First-principles data

| Compound | Symmetry | Functional | Remark | Mixing energy relative to PbSn$_3$Te$_4$ and PbSn$_3$Se$_4$ in the Cmmm structure [meV/atom] |
|---|---|---|---|---|
| PbSn3Te2Se2 | Cmmm | revTPSS | doubtful: the cell and its end members may not have kept one structure | 40.19 |